First-principles data

| Formula | Symmetry | System | Functional | Remark | Result | experiment |
|---|---|---|---|---|---|---|
| Pt3Ni3Al2 | Pmmm | - | PET-OMat-S (machine-learned potential) | without LO-TO splitting | highest Γ-point phonon frequency 324 1/cm | - |
| gamma-Ge3N4 | Fd-3m | +1% biaxial strain in the (111) plane | DFT (LDA) | - | calculated minimum direct energy gap 1.980 eV | - |
| TiHf2CN2 | P-3m1 | - | vdW-DF-cx | doubtful: it includes the strain energy of another functional's geometry | E_f -1.8 eV atom⁻¹ | - |
| Sc2InGaSe6 | R3 | +1% biaxial strain in the (0001) plane | rVV10 | - | calculated electronic band gap 0.2 eV | - |
| PtPdF8 | C2 | - | PET-MAD-S 1.6 (machine-learned potential) | - | bulk modulus K 36 GPa | - |
| HfZr | P-6m2 | -4.5% biaxial strain in the (0001) plane, other dimensions held | DFT-PBEsol | without LO-TO splitting | highest Γ-point phonon frequency 171 1/cm | - |
| Mg5Hg3S4Se4 | R3m | -1.5% biaxial strain in the (0001) plane | PET-OMAD-S (machine-learned potential) | - | average volume per atom 25 Å3/atom | - |
| InCuO | Cmme | - | DFT (LDA) | - | a-axis lattice constant 5.868 angstrom; b-axis length 8.499 angstrom; cell length c 3.903 angstrom; density 6.632 g/cc; mean nearest-neighbor separation 1.971 angstrom | - |
| TiCo2Al2 | I4/mmm | - | DFT-PBE | - | polycrystalline transverse sound velocity 3.524 km s⁻¹; θD from the mean sound velocity 492.9 K | - |
| InGaO3 | P6_3/mmc | - | DFT-PBEsol | - | elastic tensor component C33 279.1 GPa; elastic tensor component C44 92.64 GPa; Hill-averaged Poisson ratio 0.320; isotropic aggregate VP 6.565 km s⁻¹; polycrystalline transverse sound velocity 3.380 km s⁻¹; θD from the mean sound velocity 498.5 K | - |
| CsH2AsO4 | P2_1 | - | DFT-PBE | - | bulk modulus K 17 GPa | - |
| CoSO4 | Cmcm | no spin | DFT-PBEsol | doubtful: it includes the strain energy of another functional's geometry | ΔE vs. the FM-initialized calculation 896.3 meV per Co atom | - |
| LiScAs2O7 | C2 | +2.4% uniaxial strain along [100], other dimensions held | DFT-PBEsol | - | mean nearest-neighbor separation 1.768 angstrom; d_min(Li–first shell) 2.111 angstrom; d_max from Li to its first coordination shell 2.198 angstrom | - |
| AuCu | Pm-3m | - | MS2 | doubtful: it includes the strain energy of another functional's geometry | E_f 0.0 eV atom⁻¹ | AuCu (phase not stated): formation enthalpy -4.46 kcal/mol (298.15 K) |
| CdZn3O4 | Pm | -1.5% biaxial strain in the (001) plane | DFT-r2SCAN | - | effective mass of electrons 0.14 m_e | - |
| MgCd2S3 | I-4m2 | - | DFT-PBE | - | calculated electronic band gap 1.7 eV | - |
| Cd2ZnS3 | I-4m2 | - | DFT-PBE | - | GH 20.96 GPa; Hill-averaged Young's modulus 56.16 GPa; elastic tensor component C11 91.98 GPa; elastic tensor component C12 31.17 GPa; elastic tensor component C13 50.38 GPa | - |
| ordered Ge0.2Si0.8C | P3m1 | on the lattice of SnSi4C5 | RPBE | - | calculated minimum direct energy gap 2.780 eV | - |
| InGa3Al2N6 | Cm | +3% biaxial strain in the (001) plane | DFT (LDA) | - | effective mass of electrons 0.20 m_e | - |
| ordered In0.5Ga0.5Te | - | two-dimensional crystal | DFT-PBE | - | mean nearest-neighbor separation 2.676 angstrom; vertical distance between the top and bottom atoms 5.320 angstrom; a-axis lattice constant 7.367 angstrom; ⟨dNN⟩ (Te site, 3-fold coordination) 2.796 angstrom | - |
| PbSnCdSe3 | I4mm | at 8 GPa | DFT (LDA) | - | calculated electronic band gap 0.0 eV | - |
| ordered Sn0.5Ge0.5O | Cmc2_1 | - | rev-vdW-DF2 | - | a-axis lattice constant 4.700 angstrom; b-axis length 4.902 angstrom; cell length c 11.46 angstrom; density 5.620 g/cc; mean nearest-neighbor separation 1.985 angstrom | - |
| ordered Mg0.75Zn0.25O | R-3m | at 6 GPa | DFT-PBEsol | - | a-axis lattice constant 2.958 angstrom; cell length c 28.90 angstrom; density 4.601 g/cc; mean nearest-neighbor separation 2.082 angstrom; d_min(Mg–first shell) 2.071 angstrom; d_max from Mg to its first coordination shell 2.087 angstrom | - |
| NiAgCu2 | I-4m2 | +1.2% uniaxial strain along [110] | EAM (force field) | - | average volume per atom 13 Å3/atom | - |
| Ca2SnPbO6 | Fm-3m | - | WC | doubtful: it includes the strain energy of another functional's geometry | E_f -1.8 eV atom⁻¹ | - |
| AuCl | - | two-dimensional crystal, +1% biaxial strain in its plane | DFT-PBE | - | reciprocal of the direction-averaged inverse hole effective mass 0.557 m_e | - |
| ScInNb2O8 | P2 | - | DFT-PBEsol | doubtful | reciprocal of the direction-averaged inverse hole effective mass 2.496 m_e | - |
| YSc4N5 | I4/m | - | DFT-PBEsol | - | E_f -2.0 eV atom⁻¹ | - |
| W4S5Se3 | Cm | +2% biaxial strain in the (100) plane | PBE+D3(BJ) | - | average volume per atom 19 Å3/atom | - |
| SrCu2Sb2 | P-3m1 | - | DFT-PBEsol | - | DOS within ~0.2 eV of EF 0.445 states/eV per atom; direction-averaged Drude plasma frequency 4.032 eV; in-plane Drude plasma frequency 4.149 eV; c-axis unscreened plasma energy 3.787 eV; direction-averaged ρλ 18.42 10⁻¹⁶ Ω m²; ρλ figure of merit for basal-plane transport 17.13 10⁻¹⁶ Ω m² | - |
| ordered Mg0.5Zn0.5O | Cm | - | MACE-MPA-0 (machine-learned potential) | - | average volume per atom 12 Å3/atom | - |
| Cu3Sc2AlO6 | C2/m | - | DFT-PBE | - | average volume per atom 12 Å3/atom | - |